First-principles data

1. Sn2Au2PtGe2 (space group C2/m, no. 12): r2SCAN width of hyperbolic range 0.00 eV, mean interband ε2 from 800 to 2500 nm 46